DFT results

1. orthorhombic platinum nickel silicide (PtNi₃Si₄) (Cmc2₁, #36), +2.25% shear strain between [100] and [010]: DFT (PBEsol) density of electronic states g(E) within roughly 0.4 eV on either side of the Fermi level 0.287 states/eV per atom, energy difference ΔE with respect to the unstrained lattice 2.202 meV atom⁻¹, tangential stress 2.500 GPa
2. orthorhombic Al₆N₃P₂As (Pmm2, #25), at 4 GPa: rMS-RPBEl density of electronic states g(E) within roughly 0.4 eV on either side of the Fermi level 0.114 states/eV per atom
3. Sr2La2CuW2O12 (R-3m): DFT (PBEsol) density of electronic states g(E) within roughly 0.4 eV on either side of the Fermi level 0.150 states/eV per atom, spin polarization near the Fermi level -84.23 %, largest single-site spin moment (m_max) 0.615 μ_B
4. orthorhombic Zn₂Sn₅Se₃Te₄ (Imm2, #44): DFT-LDA density of electronic states g(E) within roughly 0.4 eV on either side of the Fermi level 0.203 states/eV per atom